We ran HSE on an O vacancy in amorphous In-Ga-Zn oxide (In:Ga:Zn = 1:1:2) (remark: a learned potential made the glass; not checked against measurements) and found that its standard deviation across sites of the minimum activation energy for a single vacancy jump, in the +2 charge state is 0.29 eV. We ran PBEsol ΔSCF on r²SCAN+rVV10 geometries on a C atom (bonded to 2 H, N and C; one of 4 alike) of intact adsorbed Hf(NEtMe)4 on bare CoSi2(111) slab whose topmost trilayer is Si–Co–Si (adsorbed at a surface density of 0.91 × 10¹⁴ per cm²) (remark: not checked against measurements; the hole is probably overscreened in this small cell; a charge-transfer final state, so the main line may lie higher) and found that its core-level C 1s binding-energy shift (relative to C bonded to 2 H, N and C in gaseous Hf(NEtMe)4, after adding the adsorbate-free surface's work function) is 0.67 eV. We ran harmonic transition-state theory on RPBE//rev-vdW-DF2 on the reaction Ru(EtCp)(dmpd)* → Ru(dmpd)* + (EtCp)* on Ru(0001) precovered with 1.3 (EtCp) per nm² (1.59 nm² cell, dmpd: 2,4-dimethylpentadienyl) (remark: any barrier to entering the layer is left out; DFT didn't follow the whole path; the saddle is mainly another motion than the bond's breaking; may be too fast, as any rise to the separated fragments isn't counted) and found that its base-10 logarithm of the reaction probability per incident gas molecule at 300 °C, if not blocked by the layer is -26.4. When the gas-phase ion-pair formation e⁻ + ZnEt(vinyl) → ZnEt⁺ + C2H3⁻ + e⁻ is calculated with PBE0-D3(BJ)//ωB97X-D3(BJ) (remark: not checked against measurements), the Eth (thermochemical, 0 K) is 9.72 eV. When a nonpolar o-phase (Pbcn) Hf0.5Zr0.5O2 (001) film with 8 layers of metal ions and vacuum on both sides (Miller indices referred to a 5.0 × 5.7 × 5.2 Å cell, alternating Hf and Zr planes, clean surface) is calculated with one-shot HSE06 on r²SCAN+rVV10 orbitals and geometries (remark: this method missed its lab check; the k-mesh can miss a band edge), the E_vac − E_VBM(bulk) averaged over both surfaces is 8.24 eV. When TiF4 adsorbed on the clean, buckled-dimer Ge(100)-p(2×2) surface (intact molecule, surface coverage 0.78 nm^-2) is calculated with rev-vdW-DF2//r²SCAN+rVV10 (remark: the same calculation in r2SCAN+rVV10 missed its lab check), the E_slab+ads − E_slab − E_ads,free is -0.35 eV. We ran ωB97X-D3(BJ) on gaseous Nb(O)H3⁻ (doublet, anion of: trihydridooxoniobium) and found that its largest hydrogen–niobium–oxygen bond angle is 117 degrees. When the Sc–Hg pair (neutral atoms, isolated) (lowest-lying state found, measured from the free-atom dissociation limit) is calculated with scalar-relativistic r²SCAN (remark: not checked against measurements), the pair potential V(r) at r = 1.3 Å is 49.57 eV, the pair potential V(r) at r = 1.4 Å is 33.81 eV, the pair potential V(r) at r = 1.5 Å is 23.39 eV, the pair potential V(r) at r = 1.6 Å is 16.13 eV, the pair potential V(r) at r = 1.8 Å is 7.569 eV and the pair potential V(r) at r = 2 Å is 3.378 eV. We ran ωB97X-D3(BJ) on gaseous GeMe3Br⁻ (doublet, in loosely held pieces, anion of: bromotrimethylgermane) (remark: the ion is at best metastable) and found that its distance between the closest pair of germanium and carbon atoms is 1.959 Å and its d(Ge–Br) is 4.007 Å. We ran transition-state theory on rev-vdW-DF2//r²SCAN+rVV10 on the reaction O-H* + Mo(PhEt)2 → O-Mo(PhEt)(PhEt·H)* (Mo(PhEt)2 = bis(ethylbenzene)molybdenum) on hydroxylated (-111) surface of monoclinic ZrO2, with 4.5 bridging OH groups per nm² (A = 1.33 nm², P = 10 Pa) (remark: this method missed its lab check on sticking probabilities; a lower path may exist; with estimated vibrations) and found that its activation energy of the reaction from the adsorbed state, from the local Arrhenius slope at 250 °C is 1.23 eV, its log10[k(250 °C)/s⁻¹] for the adsorbed precursor state reacting is 1.2, its decadic logarithm of the reverse reaction rate constant, k in s⁻¹, at 250 °C is 5.8 and its log10 of the forward turnover frequency in s⁻¹ at 250 °C, neglecting the reverse reaction is -5.5. When the gas-phase dissociative electron attachment e⁻ + Ti(NMe2)(OH)3 → Ti(OH)3 + NMe2⁻ is calculated with r²SCAN-D4//ωB97X-D3(BJ) (remark: not checked against measurements), the Eth (thermochemical, 0 K) is 2.68 eV. We ran optB88-vdW//rev-vdW-DF2 on Ni(CO)4 on Si-terminated NiSi2(111) (remark: the same calculation in rev-vdW-DF2 missed its lab check on binding energies) and found that its harmonic free energy of adsorption at 10 Pa and 200 °C is 0.71 eV, its harmonic free energy of adsorption at 10 Pa and 300 °C is 0.95 eV and its harmonic free energy of adsorption at 10 Pa and 400 °C is 1.18 eV.